Computed values

Q: What does PET-OMat-S (machine-learned potential) give for Heusler ScPd2Sn (space group Fm-3m)?
A: The ΔHf is -0.9 eV/atom.

Task: estimate the PET-OMAD-S+D3(BJ) (machine-learned potential) result for Cu4Hg2Ge2Te7S (space group P1).
Answer: ΔHf 0.0 eV/atom

Q: What does HSE06 give for In4Al2P3As3 (space group R3) (remark: doubtful: it includes the strain energy of another functional's geometry)?
A: The ΔHf is -0.4 eV/atom.

Task: estimate the r2SCAN+SOC result for the Ta-Ti-V-W compound Ta3TiV6W2 (space group R3m) (remark: doubtful: it includes the strain energy of another functional's geometry).
Answer: ΔHf -0.1 eV/atom

Task: estimate the r2SCAN+SOC result for the Zr-Nb-Ga compound Zr4NbGa3 (space group I4/mcm).
Answer: ΔHf -0.6 eV/atom

Task: estimate the SCAN result for Nb4RuRhAl6 (space group P-3m1).
Answer: ΔHf -0.7 eV/atom

Q: What does HSE06 give for Zr4ZnGaC2 (zirconium zinc gallium carbide) (space group P-6m2) (remark: doubtful: it includes the strain energy of another functional's geometry)?
A: The ΔHf is -0.7 eV/atom.

Task: estimate the PBEsol result for Zn3Al3AsP2S3 (space group Cm).
Answer: ΔHf -0.7 eV/atom

Task: estimate the r2SCAN+D3(BJ) result for Zr4I8BrCl3 (space group Cm).
Answer: ΔHf -1.6 eV/atom

Q: What does LDA give for Sr2Pd4As3 (strontium palladium arsenide) (space group I-4m2) (remark: doubtful: it includes the strain energy of another functional's geometry)?
A: The ΔHf is -0.8 eV/atom.

Q: What does vdW-DF3-opt2 give for KHBr2 (space group I4/mcm)?
A: The ΔHf is -1.2 eV/atom.

Task: estimate the OFR2 result for ordered Ta0.125Nb0.875N (space group P-6m2) (remark: doubtful: it includes the strain energy of another functional's geometry).
Answer: ΔHf -1.4 eV/atom

Task: estimate the HSE06 result for the Pd-Cu compound PdCu8 (space group I4/mmm) (remark: doubtful: it includes the strain energy of another functional's geometry).
Answer: ΔHf -0.1 eV/atom

Q: What does PBEsol give for Co2PtSi2 (space group P4/mbm)?
A: The ΔHf is -0.6 eV/atom.

Q: What does PET-OMat-S (machine-learned potential) give for HfZr2CN2 (space group I4/mmm)?
A: The ΔHf is -1.6 eV/atom.

Q: What does SevenNet-0 (machine-learned potential) give for CaPb3Ge2O8 (space group C2)?
A: The ΔHf is -1.7 eV/atom.

Task: estimate the PET-OMat-S (machine-learned potential) result for Cd3HgS4 (space group Amm2).
Answer: ΔHf -0.5 eV/atom

Task: estimate the r2SCAN result for Ca2Ni2GaC (calcium nickel gallium carbide) (space group Immm).
Answer: ΔHf -0.4 eV/atom

Q: What does PBEsol give for RuRhCr2P4 (ruthenium rhodium chromium phosphide) (space group Pm) (remark: not the ground state)?
A: The ΔHf is -0.7 eV/atom.

Task: estimate the BEEF-vdW result for CuNi5Se8 (copper nickel selenide) (space group F-43m).
Answer: ΔHf -0.2 eV/atom

Q: What does PBEsol give for Ba2TaO4 (barium tantalum oxide) (space group I4/mmm)?
A: The ΔHf is -2.9 eV/atom.

Q: What does OFR2 give for the Cu-Ru-Ir compound Cu3Ru3Ir2 (space group P-3m1) (remark: doubtful: it includes the strain energy of another functional's geometry)?
A: The ΔHf is 0.1 eV/atom.

Q: What does r2SCAN give for NbCrB8 (niobium chromium boride) (space group C2/m)?
A: The ΔHf is -0.1 eV/atom.

Task: estimate the SevenNet-0 (machine-learned potential) result for La4Fe4Si5Ge3 (space group Cm).
Answer: ΔHf -0.7 eV/atom

Q: What does mBEEF give for La2Al4Sn3Si (lanthanum aluminum tin silicide) (space group Amm2)?
A: The ΔHf is -0.3 eV/atom.

Q: What does HSE06 give for Ti5Se4 (titanium selenide) (space group I4/m) (remark: doubtful: it includes the strain energy of another functional's geometry)?
A: The ΔHf is -1.2 eV/atom.

Q: What does MS-B86bl give for Sn3Ge5C2 (space group Imm2) (remark: doubtful: it includes the strain energy of another functional's geometry)?
A: The ΔHf is 0.6 eV/atom.

Q: What does SevenNet-0 (machine-learned potential) give for AlGaSeSTe (space group Cc)?
A: The ΔHf is -0.7 eV/atom.

Q: What does MS-PBEl give for Ni4Bi2Sb2As3P (space group P1) (remark: doubtful: it includes the strain energy of another functional's geometry)?
A: The ΔHf is -0.2 eV/atom.

Q: What does r2SCAN give for Pb6Sn2TeS3Se4 (space group Cm)?
A: The ΔHf is -0.6 eV/atom.

Q: What does HSE06 give for the Sc-Pt-Zn compound Sc2Pt5Zn (space group Pbam) (remark: doubtful: it includes the strain energy of another functional's geometry)?
A: The ΔHf is -1.2 eV/atom.

Q: What does rev-vdW-DF2 give for TaV2N (space group C2/m) (remark: doubtful: it includes the strain energy of another functional's geometry)?
A: The ΔHf is -0.8 eV/atom.